Computed values

r2SCAN + transition-state theory with a kT/h prefactor gives V_O near the a-Al2O3/bixbyite-In2O3(001) interface (0.0 Å into the bixbyite In2O3 from interface 1, total charge +2, reaction: H in the O vacancy + H on a nearby anion → the vacancy + H2) (remark: one path at one site in one model; not checked against measurements) an order of magnitude, log10(k/s⁻¹), of the forward rate with zero-point vibrational energy correction at 125 °C of -2.6 and an order of magnitude, log10(k/s⁻¹), of the forward rate with zero-point vibrational energy correction at 400 °C of 4.0. transition-state theory on HSE06-D3(BJ)//r2SCAN+rVV10 gives the reaction O-H* + IiPr → O* and (IiPr·H)* (IiPr = 1,3-diisopropylimidazol-2-ylidene) on amorphous Al2O3 with 7.2 OH per nm² (2.22 nm² cell, gas at 10 Pa) (remark: r2SCAN+rVV10 missed its lab check on sticking probabilities; no saddle was found; one patch of a glass that a learned potential made; the path is probably at a poor site; the product can fall back, so it assumes a further step that takes 1 s; the slab has a lower form) a common logarithm of the net per-site reaction rate in s⁻¹ at 150 °C, competition from other reactions ignored of -1.9, a common logarithm of the net per-site reaction rate in s⁻¹ at 250 °C, competition from other reactions ignored of -1.4, a common logarithm of the net per-site reaction rate in s⁻¹ at 350 °C, competition from other reactions ignored of -1.2 and a common logarithm of the net per-site reaction rate in s⁻¹ at 450 °C, competition from other reactions ignored of -1.9.